Calculated properties

When Zn2Cd2Se3Te (space group Pmm2) is calculated with PBE, the electron effective mass is 0.06 m_e.
When aluminum arsenide (under uniaxial strain of +0.75% in the [111] direction) is calculated with PBEsol, the harmonic average of the effective mass of holes over crystal directions is 0.231 m_e, the E_strained − E_unstrained is 0.478 meV per atom and the longitudinal stress in uniaxial tension (+) or compression (−) is 0.932 GPa.
When Mg3GeO4 (space group Cmmm) is calculated with r2SCAN, the mean atomic volume is 10.4 Å³/atom.
When W₃NbSe₆Te₂ (space group P3m1, No. 156) is calculated with PBE+D3(BJ), the electronic density of states near the Fermi level (within about 0.4 eV) is 0.215 states/eV per atom.
We ran PBE on YLuO₃ (space group P3m1, No. 156) (remark: without LO-TO splitting) and found that its top zone-centre optical mode is 500 cm-1.
We ran SevenNet-l3i5 (machine-learned potential) on TaW₆ (space group Fmmm, No. 69) and found that its lowest Γ-point phonon frequency excluding acoustic modes (imaginary reported as negative) is 35.34 cm-1.
When B₄P₃N (space group P-43m, No. 215) is calculated with r2SCAN, the theoretical smallest valence-to-conduction band gap at the same k-point is 0.733 eV.
We ran PBEsol on NaLaHf₂O₆ (space group P4/mmm, No. 123) and found that its lowest Γ-point phonon frequency excluding acoustic modes (imaginary reported as negative) is -70.32 cm-1.
When CoPSe₃ (space group R-3, No. 148) is calculated with r2SCAN, the electronic density of states near the Fermi level (within about 0.2 eV) is 0.361 states/eV per atom.
When SnTe2O6 (space group Pa-3) is calculated with PBEsol, the theoretical smallest valence-to-conduction band gap at the same k-point is 3.451 eV.
When Ag₂CuSn (space group P3m1, No. 156) is calculated with LDA (remark: doubtful), the mean Fermi speed is 9.675 10⁵ m/s.
We ran LDA on ScZnAlC₂ (space group P-4m2, No. 115) and found that its theoretical energy gap is 0.54 eV.